## gas-phase ligand exchange MoCp(CO)2(NO) + AlCl3 → MoCl(CO)2(NO) + AlCpCl2
ωB97X-D3(BJ) results
transition-state entropy at 298 K and 1 bar (relative to the separated reactants, singlet path, step 1 of 2): -190.5 J/(mol K)
zero-point contribution to the transition-state enthalpy (relative to the separated reactants, singlet path, step 1 of 2): -0.5 kJ/mol

## NbAs (I41md), free-standing 2.36 nm thick (001) film, 16 atomic layers, unlike faces with the top one Nb-terminated, 300 K, current along the more conductive in-plane <100> axis
PBEsol on rescaled r2SCAN geometries results
remark: not checked against measurements
ballistic conductance per width: 8.21 G₀/nm
ballistic conductance per cross-sectional area: 0.272 ×10¹⁵ S/m²
ratio to the bulk's ballistic conductance per area: 5.01
ratio to the bulk's conductivity (at the same constant relaxation time): 3.25
share of the ballistic conductance in the majority spin channel: 52 %

## surface reaction SiH₃SiH₂(a) → SiH₃(a) + SiH₂(a) over Ni-terminated Ni₂Si(100) (δ phase, axes b < a < c)
harmonic transition-state theory on optB88-vdW//rev-vdW-DF2 results
remark: the same calculation in rev-vdW-DF2 missed its lab check on barriers; the barrier may be too low, as DFT didn't follow the whole path
log10 of the backward rate constant in s⁻¹ (300 °C, per site at unit coverages): 7.7

## clean (110) facet of Mo, reaction Mo(NtBu)2(NMe2)2 → Mo(NtBu)2(NMe2)* + NMe2* (Mo(NtBu)2(NMe2)2 = bis(tert-butylimido)bis(dimethylamido)molybdenum) at a full inhibitor layer of acetic acid (bound by AcOH → C2H3O* + O* + ½ H2; 3.9 per nm²), surface cell area 1.54 nm²
rev-vdW-DF2//r2SCAN+rVV10 results
remark: not checked against measurements
reaction energy (from the separated reactants to the adsorbed products): 0.85 eV

## a-HfO₂ with an OH site density of 6.7 sites/nm², reaction O-[C3H7Cl2Si]* + Hf(NMe2)4 → O-Hf(NMe2)3* + [C3H7Cl2Si]NMe2* (Hf(NMe2)4 = tetrakis(dimethylamido)hafnium) at a full inhibitor layer of trichloro(propyl)silane (bound by Si(nPr)Cl3 + H* → SiC3H7Cl2* + HCl; 2.5 per nm²), less one molecule per cell,, surface cell area 1.19 nm²
HSE06-D3(BJ)//r2SCAN+rVV10 results
remark: not checked against measurements; a higher saddle may lie on the way; an unconfirmed saddle; one patch of a glass that a learned potential made
transition-state energy (relative to the separated reactants): -0.37 eV
activation barrier (from the adsorbed state): 0.78 eV

## a-Al₂O₃ with an OH site density of 7.2 sites/nm², reaction [C4H10O3P]* + Mo(PhEt)2 → [C4H10O3P]Mo(PhEt)* + PhEt (Mo(PhEt)2 = bis(ethylbenzene)molybdenum) at a full inhibitor layer of butylphosphonic acid (bound by BuPO3H2 + OH* → PC4H10O3* + H2O; 5.4 per nm²), 1.11 nm² slab cell, gas phase at 10 Pa
transition-state theory on optB88-vdW//r2SCAN+rVV10 results
remark: not checked against measurements; from a constrained structure, not a true saddle; one patch of a glass that a learned potential made; the constraint may raise the top; the reference layer relaxed to a lower form; the slab has a lower form; with estimated vibrations
log10 of the reaction probability per collision (250 °C): -34.5

## Ti (#194), close-packed step edges (alternating A/B) on the (0001) face, average of the two alternating single-layer steps on the unreconstructed stepped (01-14) surface with 5.0 Å wide terraces
DFT-PBEsol results
lowering of the step energy by relaxation (per period): 5 meV
number of missing neighbours per period (within 3.41 Å, beyond the terraces'): 2
step period: 2.90 Å
step height: 2.30 Å

## a-SiO₂ with an OH site density of 4.1 sites/nm², tetrakis(dimethylamido)zirconium adsorbed on a full inhibitor layer of acetic acid (bound by AcOH + OH* → C2H3O2* + H2O; 3.4 per nm²), surface cell area 1.45 nm²
rev-vdW-DF2//r2SCAN+rVV10 results
remark: not checked against measurements; one patch of a glass that a learned potential made; the slab has a lower form
molecular adsorption energy (negative if bound): -0.87 eV

## non-crystalline In-Zn oxide of metal composition In:Zn = 1:5, O atom (bonded to 4 Zn; 1.91 Å from the defect) at an O vacancy (charge +2; the missing O was bonded to 4 Zn; nearest metals Zn at 1.7 Å, Zn at 2.1 Å, Zn at 2.9 Å, Zn at 2.9 Å and Zn at 3.0 Å)
HSE06 on r2SCAN geometries results
remark: such values missed their lab check; a learned potential made the glass
quadrupole coupling C_Q of ¹⁷O: 2.19 MHz

## gas-phase dissociative electron attachment e⁻ + IrCp(thf) → Ir(thf) + Cp⁻, thf: tetrahydrofuran
B2GP-PLYP-D3(BJ)//ωB97X-D3(BJ) results
remark: not checked against measurements; includes a large, rough spin-orbit shift; a ground state's spin is unsure
thermochemical threshold energy at 0 K: 1.89 eV

## InGaZnO₄ quenched into the amorphous state at 3 K ps⁻¹, O atom (bonded to 1 In, 1 Ga and 1 Zn; 2.88 Å from the defect) at an O vacancy holding two H (charge +2; as one H on metal and a hydroxyl; the missing O was bonded to 2 In, 1 Ga and 1 Zn; nearest metals Ga at 1.9 Å, Zn at 2.1 Å, In at 2.3 Å, In at 2.5 Å and Zn at 3.3 Å)
DFT-r2SCAN results
remark: not checked against measurements; a learned potential made the glass; without the cell's charged background, about 0.2 eV higher per unit of positive charge; with the core hole its sign may differ
initial-state O 1s binding-energy shift (relative to its element's mean in the defect-free film): 0.04 eV
initial-state O 1s binding-energy shift (relative to the same atom without the defect): 0.25 eV

## bare Ru(0001), reaction [C2H3O2]* + AlMe3 → Me* + [C2H3O2]AlMe2* (AlMe3 = trimethylaluminium) at a full inhibitor layer of acetic acid (bound by AcOH → C2H3O2* + ½ H2; 7.6 per nm²), less one molecule per cell,, 1.57 nm² cell
rev-vdW-DF2//r2SCAN+rVV10 results
remark: not checked against measurements; a higher saddle may lie on the way; an unconfirmed saddle
transition-state energy (relative to the separated reactants): 0.26 eV
activation barrier (from the adsorbed state): 0.80 eV